- α-cristobalite SiO₂(101) with 4.9 Q³ silanols/nm², Hf atom (in C2H7HfO2; bonded to H and 2 O, and to 2 O of the surface) of the adsorbed product of the step O-Hf(OMe)3* → O-HfH(OMe)2* + H2C=O (earlier: Hf(OMe)4 monomer binds at O-H and loses OMe as MeOH), at a coverage of 0.61/nm²: r²SCAN on r²SCAN+rVV10 geometries (remark: the product may have lower forms) Bader charge of Hf (ground state) 2.48 e, Bader charge of Hf (with the core hole, counting its charge) 2.56 e, adsorbate's gain of Bader electrons with the core hole (which overstates the charge transfer) 0.31
- beta-Si₃N₄ [P6₃/m, No. 176], Al_{Si}-C_{N} associate, charge +1, spin 1/2, on the N site with 3 Si at a mean 1.73 Å, about C1 symmetry, nucleus: N with 3 Si at 1.73 to 1.74 Å, 2.79 Å from the atom with the most spin: DFT-HSE06 isotropic ¹⁴N hyperfine coupling a 9.51 MHz, axial ¹⁴N hyperfine coupling b (A∥ = a + 2b) 3.52 MHz, quadrupole coupling eQVzz/h of ¹⁴N -2.06 MHz, field-gradient asymmetry η 0.06, net spin on the atom (in its Voronoi cell) 0.063 electrons, net s spin on the atom (in its PAW sphere) 0.004 electrons
- non-crystalline In–Ga–Zn oxide with [In]:[Ga]:[Zn] = 3:1:2, In atom (with a share of the trapped electrons; neighbours O at 2.05, 2.10 and 2.23 Å; nearest metal In at 2.82 Å; 4.08 Å from the defect) at an O vacancy holding one H (charge -1; as H on metal; the missing O was bonded to 3 In and 1 Zn; nearest metals Zn at 1.7 Å, In at 2.1 Å, In at 2.4 Å, In at 2.5 Å and In at 3.5 Å): DFT-r2SCAN (remark: a learned potential made the glass; it may ionize in a larger cell; metals trap two of the electrons, and in HSE06 such forms are almost never as stable as charge +1) gain of s electrons in the atom's sphere (relative to the same atom without the defect) 0.20
- Ru(0001), with a quarter layer of O in hcp hollows (2×2), O atom (bonded to H and C; donating an H bond to O) of intact adsorbed EtCOOH, coverage 0.99 per nm²: PBEsol ΔSCF on r²SCAN+rVV10 geometries (remark: its lab check passed, but had no case like this) core-level O 1s binding energy (from the Fermi level, calibrated to one measured line) 533.20 eV
- a-WO₃ with 4.1 OH/nm² (W native oxide model), reaction BuPO3H2 → PC4H11O3(H)* (in which the surface's O-H bond parts, with what it took from the surface in brackets; BuPO3H2 = butylphosphonic acid), surface cell area 1.46 nm²: optB88-vdW//r²SCAN+rVV10 (remark: not checked against measurements; one patch of a glass that a learned potential made) reaction energy (from the separated reactants to the adsorbed products) -1.79 eV
- O-site Cl dopant in amorphous InGaZnO (In/Ga/Zn = 1/1/4), mean over sites, E_F = E_c, versus ½Cl₂ and ½O₂: HISS (remark: a learned potential made the glass; not checked against measurements) formation energy (charge +1) 1.87 eV
- gas-phase reaction InCl2(StBu) → InCl2(SH) + Me2C=CH2: transition-state theory on ωB97M(2)//PBE0-D3(BJ) (remark: not checked against measurements) log10 of the high-pressure rate constant in s⁻¹ (200 °C) -8.8, log10 of the high-pressure rate constant in s⁻¹ (300 °C) -4.7, log10 of the high-pressure rate constant in s⁻¹ (400 °C) -1.8
- clean (010)-oriented NiSi surface (Pnma convention, b shorter than a and c), O atom (bonded to H and C, and to Si of the surface) of intact adsorbed EtOH, at a coverage of 0.89/nm²: r²SCAN+rVV10 (remark: the thin slab distorts; the surface is metastable, as it has a lower form) bond length O-H 1.01 Å, bond length O-C 1.48 Å, bond length O-Si (to the surface) 1.85 Å, height above the adsorbate-free surface's top heavy atom 1.6 Å